[transition-state theory on rev-vdW-DF2//r2SCAN+rVV10] a-Al₂O₃ (7.2 OH/nm²), MoO2Cl2 adsorbed on a full inhibitor layer of iodoethane (bound by EtI + H* → C2H5* + HI; 4.5 per nm²), 1.11 nm² cell, gas at 10 Pa (remark: not checked against measurements; one patch of a glass that a learned potential made; the slab has a lower form; with estimated vibrations): lg θeq for molecular adsorption at 400 °C, with no reactions considered = -8.2
[transition-state theory on rev-vdW-DF2//r2SCAN+rVV10] Si(100)-2×1:Cl, with a single Cl on every dimer atom, Si2H6 adsorbed, 1.18 nm² cell, gas at 10 Pa (remark: not checked against measurements; a lower, reacted state exists): lg θeq for molecular adsorption at 250 °C, with no reactions considered = -9.2